Computed values

| Formula | Symmetry | Theory | Permittivity at 633 nm (ε1) | Permittivity at 633 nm (ε2) |
|---|---|---|---|---|
| tetragonal HfPt9In2 | P4/mmm | r2SCAN | 9.7 | 42 |
| La2MgSnN | P4/mmm | r2SCAN | 3.3 | 16 |
| orthorhombic Zr2Ir5Ga | Pbam | r2SCAN | 17 | 22 |
| YNi3P2 | C2/m | r2SCAN | 0.86 | 16 |
| orthorhombic HfZrZn2Ga | Amm2 | r2SCAN | 3.5 | 20 |
| orthorhombic LiIrPt2 | Cmmm | r2SCAN | -21 | 22 |
| tetragonal Sc2MnSnC | P4/mmm | r2SCAN | 4.0 | 13 |
| monoclinic SrIn2Sn | P2_1/m | r2SCAN | 0.87 | 27 |
| AuSn3Te2 | I4/mmm | r2SCAN+rVV10 | -8.2 | 30 |
| cubic FeNiRuGe | F-43m | r2SCAN | 13 | 21 |
| YSnS | P4/nmm | r2SCAN | 1.0 | 4.8 |
| tetragonal Ba2Pd4In3Bi | P-4m2 | r2SCAN | -12 | 9.4 |
| V4Al5 | I4/mmm | r2SCAN | 15 | 25 |
| orthorhombic NbCo2B4 | Immm | r2SCAN | 1.1 | 25 |
| tetragonal W4Mo | I4/m | r2SCAN | 6.3 | 27 |
| tetragonal SrRu2B2 | I4/mmm | r2SCAN | 7.7 | 8.3 |
| tetragonal Zr2MnAg | P4/mmm | r2SCAN | -8.1 | 25 |
| monoclinic RhBi3Te | P2_1/m | r2SCAN+rVV10 | 6.6 | 22 |
| orthorhombic La5As4Se | Immm | r2SCAN+rVV10 | 9.7 | 7.4 |
| orthorhombic Ru2Sn3 | Pcca | r2SCAN | 14 | 21 |
| tetragonal Pd4B | I4_1/amd | r2SCAN | -8.3 | 20 |
| orthorhombic Y2PdSn6 | Cmmm | r2SCAN | -7.4 | 22 |
| hexagonal Y3Sc3CuTe2 | P-62m | r2SCAN | 1.2 | 14 |
| rhombohedral Y4GeS3 | R-3m | r2SCAN | -0.85 | 6.7 |